DFT results

Task: estimate the DFT (r2SCAN) result for Ni4NbV3 (I4/mmm).
Answer: volume 12.2 Å³ per atom

Q: What does rev-vdW-DF2 give for ZrHf3Sc (Cm)?
A: The energy of formation is 0.01 eV per atom.